low-density non-crystalline InGaZnO<sub>4</sub> (mass density 5.24 g/cm³), O atom (bonded to 3 In and 1 Ga at 1.93 to 2.33 Å), defect-free, quenched sample 5 | LAK on r²SCAN geometries (remark: such values missed their lab check; a learned potential made the glass) | ¹⁷O quadrupole coupling constant (C_Q) -2.27 MHz